DFT results

Na_Al in alpha-alumina in No. 167 (charge +1, spin 3/2, about C3 symmetry, nucleus: O with 4 Al at 1.84 to 2.04 Å, 2.77 Å from the atom with the most spin, mean of 3 alike) was studied in HSE06 (remark: the ground state is unsure), where its smallest-magnitude principal value of the ¹⁷O hyperfine tensor equals -0.16 MHz, its ¹⁷O principal hyperfine coupling constant (middle by magnitude) equals 0.38 MHz, its oxygen-17 hyperfine interaction tensor eigenvalue farthest from zero equals -3.50 MHz and its core-polarization contribution to the ¹⁷O isotropic hyperfine coupling constant equals 1.07 MHz.
Within HSE06, Mg on Hf's site next to N on O's site in monoclinic HfO2 in P21/c (charge 0, spin 1/2, on the O site with 3 Hf at a mean 2.08 Å, about C1 symmetry, nucleus: O with 3 Hf at 2.14 to 2.18 Å and 1 Mg at 2.29 Å, 2.67 Å from the atom with the most spin) is found to have a smallest-magnitude principal value of the ¹⁷O hyperfine tensor of -3.87 MHz, a ¹⁷O principal hyperfine coupling constant (middle by magnitude) of -3.97 MHz, an oxygen-17 hyperfine interaction tensor eigenvalue farthest from zero of -13.9 MHz and a core-polarization contribution to the ¹⁷O isotropic hyperfine coupling constant of 2.50 MHz.